compound; case; theory; remark; infrared intensity (per cell, field normal to the surface) [km/mol]
Si(100)-(2×1):H,NH2 (one of each per dimer, NH2 at the same end of every dimer in a row); "band of the rock of NH2 bonded to Si (mixed with the Si-N stretch of NH2 bonded to Si; the lower in wavenumber of 2 such; 3 modes per cell) at the reacting site after the step N-H* + MoO2Cl2 → N-MoO2Cl* + HCl, 1.2 nm² cell"; rev-vdW-DF2; "not checked against measurements; the product may have lower forms"; 2.9